{"compound": "Cs2LiPO4", "space_group": "Cmc21", "method": "r2SCAN+rVV10", "formation energy from the elements [eV per atom]": -2.50}
{"compound": "trigonal Rh2CuH3", "space_group": "P-3m1", "method": "DFT-r2SCAN", "formation energy from the elements [eV per atom]": 0.03}
{"compound": "Sr3CaSi2S8", "space_group": "P1", "method": "DFT-r2SCAN", "formation energy from the elements [eV per atom]": -1.80}
{"compound": "rhombohedral Ga3AlO6", "space_group": "R3", "method": "DFT-HSE06", "formation energy from the elements [eV per atom]": -2.23}
{"compound": "Ag2PbSeI2", "space_group": "R3m", "method": "DFT-r2SCAN", "formation energy from the elements [eV per atom]": -0.40}
{"compound": "RhIrS3", "space_group": "R-3", "method": "DFT-r2SCAN", "formation energy from the elements [eV per atom]": -0.57}
{"compound": "monoclinic RbNaMg3Te4", "space_group": "P2", "method": "r2SCAN+rVV10", "formation energy from the elements [eV per atom]": -1.06}
{"compound": "orthorhombic Nb2Cd", "space_group": "Fmmm", "method": "DFT-PBE", "formation energy from the elements [eV per atom]": 0.09}